| Crystal | Space group | Functional | Near-Fermi-level density of states (DOS, window half-width ≈ 0.4 eV) [states/eV per atom] |
|---|---|---|---|
| Hf$_6$Si$_2$P | P31m | DFT (PBEsol) | 0.378 |